r²SCAN+rVV10 predicts that ZrTi2VSi4 in Pmmm (remark: doubtful: it includes the strain energy of another functional's geometry) has a heat of formation of -0.46 eV atom⁻¹.

PBE+D3(BJ) gives a sheet of Hf2N2IBr (two layers, turned 180°, I over N) a cell length a of 3.639 Å, an average nearest-neighbor distance ⟨dNN⟩ of 2.415 Å, a thickness excluding van der Waals radii of 16.80 Å and a centre-to-centre interlayer spacing of 10.07 Å.